At the r2SCAN meta-GGA level, Sr2FeZrO6 [P4/mmm] shows a Curie Weiss temperature of 508 K.

At the HSE06+SOC level, Rh2UO6 [P4_2/mnm] (remark: The electrons are so heavy that they may hop rather than move in bands, which the calculation assumes) shows a undoped conductivity over relaxation time (900 K) of 0.00011 ×10¹⁸ per Ω m s.